Simulation summary

HSE06+D3(BJ) gives C4H4TlI3N2 [P-1] (-0.75% uniaxial strain along [010]) (remark: doubtful) a reciprocal of the direction-averaged inverse hole effective mass of 2.616 m0.
r2SCAN predicts that InPSTe₂ [Imm2, No. 44] (remark: doubtful: it includes the strain energy of another functional's geometry) has a formation energy from the elements of 0.05 eV per atom.
PBEsol predicts that Ca₄FeNi₂C₅ [C2/m, No. 12] (-3% biaxial strain in the (001) plane) (remark: not the ground state) has a D(E) averaged from about 0.4 eV below to about 0.4 eV above EF of 0.463 states/eV per atom, a degree of spin polarisation around EF of -42.45 %, a maximum spin magnetic moment on a single atom of 1.240 μ_B and an average in-plane normal stress (+ tensile, − compressive) of -3.614 GPa.
MACE-MPA-0 (machine-learned potential) predicts that Ti₆Al₂C [Fm3̄m, No. 225] has a formation energy from the elements of -0.46 eV per atom.
HSE06 predicts that Pb₄SnSe₂Te₃ [R3m, No. 160] has a volume of 31.9 Å³/atom.
r2SCAN gives Pt4NiAg [P4/mmm] (no spin) (remark: doubtful) a c of 11.66 Å.
BEEF-vdW predicts that IrCo₁₁ [P6̄2m, No. 189] has a magnetization M of 1.57 μ_B/atom.
MACE-MPA-0 (machine-learned potential) predicts that Cs₂TaI₆ [P3̄m1, No. 164] has an elastic modulus C11 of 16.38 GPa, an elastic modulus C12 of 7.52 GPa, an elastic modulus C13 of 2.05 GPa, an elastic modulus C33 of 5.36 GPa and an elastic modulus C44 of -0.79 GPa.
optB88-vdW predicts that Mg₂Sc₂Pd₃Pt₉ [Fmm2, No. 42] has a D(E) averaged from about 0.4 eV below to about 0.4 eV above EF of 0.780 states/eV per atom.
MACE-MPA-0 (machine-learned potential) predicts that CaMgAg2Au3 [C2] has a volume of 20.2 Å³/atom.
r2SCAN-L gives CaIn₂GeO₆ [R3̄, No. 148] (R-3 order with 20% unlike pairs) (remark: doubtful: it includes the strain energy of another functional's geometry) a formation energy from the elements of -2.03 eV per atom.
PBEsol predicts that B₇N₂P₂As₃ [Cm, No. 8] has a softest optical mode frequency at q = 0 (negative if unstable) of -50.80 1/cm.